First-principles data

B2 RhGa (space group Pm$\bar{3}$m), (211)-oriented surface; r2SCAN meta-GGA; surface energy γ: 1.49 J/m²
rhombohedral KScHf$_{3}$N$_{5}$ (potassium scandium hafnium nitride) (space group R3m); r2SCAN meta-GGA; formation energy per atom: -1.79 eV per atom
tetragonal Ti$_{8}$N$_{9}$ (titanium nitride) (space group I4/mmm); r2SCAN meta-GGA; formation energy per atom: -1.87 eV per atom
K3TaTe4 (space group I-43m), (100) surface; r²SCAN+rVV10; surface energy γ: 0.27 J/m²